Computed values

crystal	symmetry	functional	cell volume per atom [Å³/atom]
PdHfO3	No. 148	PBE	13
Ta3Pb3Se4S2	No. 150	PET-OMat-S (machine-learned potential)	24